{"formula": "ordered Zr₀.₇₅Ti₀.₂₅O₂", "sg": "P2₁", "xc": "r²SCAN+rVV10", "calculated minimum direct band gap [eV]": 2.94}
{"formula": "(1 0 1) SiB₂C₄SOClF₂₇ surface", "sg": "P1", "xc": "r²SCAN+D4", "specific surface energy [J/m^2]": 0.1}
{"formula": "CsKCdSiTe4", "sg": "C2/c", "case": "temperature: 300", "xc": "r2SCAN", "max. principal κ_L (300 K, BTE, r2SCAN) [W/(m K)]": 0.29, "isotopically pure average lattice thermal conductivity at 300 K (r2SCAN, BTE) [W/(m K)]": 0.25, "four-phonon scattering fraction for heat-carrying modes at 300 K from the Boltzmann transport equation with r2SCAN [%]": 16.8, "thermal-conductivity-weighted median phonon mean free path at 300 K from r2SCAN BTE calculations [nm]": 18.8, "lattice thermal conductivity along the a axis at 300 K from the Boltzmann transport equation with r2SCAN [W/(m K)]": 0.29, "component of the lattice thermal conductivity tensor along b at 300 K (DFT-r2SCAN, BTE) [W/(m K)]": 0.24}
{"formula": "Cs2GeSbS4I", "sg": "P21", "xc": "r²SCAN+rVV10 with the gap of HSE06, with independent particles", "film extinction coefficient at 193 nm": 1.36, "film RI at 193 nm": 2.21}
{"formula": "HfNb₂Bi", "sg": "P4₂/mmc", "xc": "r²SCAN+rVV10", "mean atomic volume [Å³/atom]": 20}
{"formula": "SrNiH3", "sg": "P63/mmc", "xc": "r2SCAN", "bulk modulus K [GPa]": 79}
{"formula": "Ge₂As₂Se₅", "sg": "P3̄m1", "xc": "r²SCAN+D4", "bulk modulus K [GPa]": 42}
{"formula": "hexagonal delafossite copper scandium oxide", "case": "temperature: 300", "xc": "r2SCAN", "κ_L,c(300 K) from DFT (r2SCAN) + phonon BTE [W/(m K)]": 33.40, "phonon thermal conductivity divided by linear expansion coefficient at 300 K from r2SCAN [MW/m]": 6.40}
{"formula": "Cu13Mg6Co4Sb3O26", "sg": "R3", "xc": "r²SCAN+U", "bulk modulus K [GPa]": 137}
{"formula": "Ta2O3Cl3", "sg": "Cmmm", "xc": "HSE06", "calculated minimum direct band gap [eV]": 0.87, "density [g/cm3]": 4.34}
{"formula": "TaMo₂Si₆", "sg": "I4/mmm", "xc": "r²SCAN, with independent particles", "film extinction coefficient at 365 nm": 2.33, "film RI at 365 nm": 4.23}
{"formula": "MnGe₃Te₄", "sg": "R3m", "xc": "r²SCAN+rVV10", "formation energy [eV/atom]": -0.2}
{"formula": "YMg5Pd", "sg": "Cmcm", "xc": "r2SCAN", "shear modulus [GPa]": 23, "Young's modulus E [GPa]": 61}
{"formula": "Ge₄SiO₄TeSe₅", "sg": "C2", "xc": "r2SCAN", "formation energy [eV/atom]": -1.1}
{"formula": "(1 1 1) γ-germanium(II) telluride surface", "sg": "Pnma", "xc": "r²SCAN+rVV10", "specific surface energy [J/m^2]": 0.4}
{"formula": "(011̄2) NiTi(BO₃)₂ surface", "sg": "R3̄", "xc": "r²SCAN+U", "specific surface energy [J/m^2]": 0.9}